Computed values

YScNb2O8 in P2 by DFT-PBEsol → maximum phonon frequency at Γ (simulation cell) 798.6 cm⁻¹
HfZrO4 in Pmmm by DFT-PBEsol → maximum phonon frequency at Γ (simulation cell) 783.4 cm⁻¹
InAl3PAs3 in No. 6 by DFT-PBEsol → maximum phonon frequency at Γ (simulation cell) 412.2 cm⁻¹
Pb4SeS3 in No. 221 by PET-OMAD-S (machine-learned potential) → maximum phonon frequency at Γ (simulation cell) 100.6 cm⁻¹, formation energy referenced to the Fm-3m phases of PbS and PbSe 8.498 meV/atom
alpha-Al2O3 in R-3c by DFT (LDA) → maximum phonon frequency at Γ (simulation cell) 754.4 cm⁻¹
Al5GaN4AsP in P3 by DFT-r2SCAN → maximum phonon frequency at Γ (simulation cell) 741.2 cm⁻¹, formation energy referenced to the P31m phases of Al5GaN4As2 and Al5GaN4P2 -0.299 meV/atom
HfZr2GeO8 in No. 10 by DFT-PBEsol → maximum phonon frequency at Γ (simulation cell) 783.9 cm⁻¹
BaSr2ZrTi2O9 in No. 164 by DFT-PBEsol → maximum phonon frequency at Γ (simulation cell) 824.7 cm⁻¹
GeCSi4 in P-1 by GFN1-xTB (tight binding) → maximum phonon frequency at Γ (simulation cell) 620.7 cm⁻¹
CdP2 (cadmium diphosphide) in No. 98 by PET-OMAD-S (machine-learned potential) → maximum phonon frequency at Γ (simulation cell) 447.1 cm⁻¹
AgAu in No. 194 by EAM (force field) → maximum phonon frequency at Γ (simulation cell) 152.7 cm⁻¹, enthalpy of mixing ΔH_mix with respect to pure P63/mmc gold and P63/mmc silver -10.47 meV/atom
ZnCdTeSe in Pmm2 by PET-MAD-S 1.6 (machine-learned potential) → maximum phonon frequency at Γ (simulation cell) 186.8 cm⁻¹, formation energy referenced to the P-4m2 phases of Cd2TeSe and Zn2TeSe 11.44 meV/atom
rock-salt stannous sulfide in No. 225 by SevenNet-0 (machine-learned potential) → maximum phonon frequency at Γ (simulation cell) 75.21 cm⁻¹
Bi2Sb2SeTeS4, sheet by PET-OMAD-S (machine-learned potential) → maximum phonon frequency at Γ (simulation cell) 262.7 cm⁻¹, E_mix (reference: Bi2Sb2SeTe5 and Bi2Sb2SeS5 sheets of the same type) -6.723 meV/atom
ZnCdAs4 in F222 by PBE+D3(BJ) → maximum phonon frequency at Γ (simulation cell) 267.8 cm⁻¹
Hf2SnGeSi4O16 in No. 115 by SevenNet-l3i5 (machine-learned potential) → maximum phonon frequency at Γ (simulation cell) 1058 cm⁻¹, formation energy referenced to the I-4m2 phases of HfSnSi2O8 and HfGeSi2O8 4.885 meV/atom